{"formula": "AgInBi", "sg": "Immm", "case": "(100) surface, 8.3 Å film", "xc": "SOGGA", "remark": "doubtful: it includes the strain energy of another functional's geometry", "specific surface energy [J/m²]": 0.76}
{"formula": "CaCu4Zn4", "sg": "I4/m", "case": "(101) surface, 7.6 Å film", "xc": "r²SCAN", "theoretical E_gap [eV]": 0.00}
{"formula": "Ba₂CuWO₆", "sg": "I4/mmm", "case": "neutral v_O defect (6-fold site), 30-atom cell", "xc": "PBEsol+DMFT", "maximum long-time d-shell magnetic moment in the paramagnetic phase [μ_B]": 0.000, "maximum short-time (τ = 0) d-shell moment [μ_B]": 0.205}
{"formula": "In₃NSb₂", "sg": "I4̄m2", "case": "Sn_In defect (next to 4 Sb), 1 in 15", "xc": "HSE", "ΔE_sub [eV]": 0.34}
{"formula": "La₄MnOS₆", "sg": "P6₃mc", "case": "neutral v_S defect (5-fold site), 24-atom cell, from the pure elements", "xc": "optPBE-vdW", "remark": "not the ground state", "formation energy E_f [eV]": 3.78}
{"formula": "YAuAgAl", "sg": "F4̄3m", "xc": "r²SCAN", "lattice parameter along the a axis [Å]": 6.785}
{"formula": "InAlBSb3", "sg": "Imm2", "xc": "OFR2", "density of states within about 0.4 eV of the Fermi energy [states/eV per atom]": 0.097}
{"formula": "CuCdGaS₃", "sg": "Cm", "xc": "WC", "remark": "doubtful: the gap is so narrow that the bands may be crossed or inverted", "theoretical direct gap Eg,dir [eV]": 0.139}
{"formula": "CdZn₃S₃Se", "sg": "P3m1", "case": "neutral v_Zn defect (site 5 of 6), 48-atom cell, from the pure elements", "xc": "GGA-PBEsol", "formation energy E_f [eV]": 3.71}
{"formula": "Hf₂GaN", "sg": "R3m", "case": "(112̄0) surface plane, 4.8 Å film", "xc": "PET-MAD-S 1.6 (machine-learned potential)", "specific surface energy [J/m²]": 2.03}
{"formula": "Ag₃Sn₄", "sg": "C2/m", "xc": "HSE12s", "theoretical E_gap [eV]": 0.00}
{"formula": "Mg2La3In", "sg": "C2/m", "xc": "r2SCAN+SOC", "density of states within about 0.4 eV of the Fermi energy [states/eV per atom]": 0.921}
{"formula": "Zr₂Ti₂VN₅", "sg": "R3̄m", "xc": "r2SCAN+D3(BJ)", "density of states within about 0.4 eV of the Fermi energy [states/eV per atom]": 0.476}
{"formula": "Au4In2SnSb", "sg": "I4/mmm", "case": "(100) surface, 11.2 Å film", "xc": "HSE", "remark": "doubtful", "density of states within about 0.2 eV of the Fermi energy [states/eV per atom]": 0.388}
{"formula": "CuPt-ordered GaP₀.₅As₀.₅", "case": "neutral Ga_As defect, 28-atom cell", "xc": "r²SCAN", "avg. 1NN radial relaxation around the defect (+ outward, − inward) [Å]": -0.012, "maximum atomic displacement in the host lattice [Å]": 0.075}
{"formula": "Ga₂GeO₅", "sg": "Pnnm", "xc": "r²SCAN", "E_form [eV/atom]": -1.97}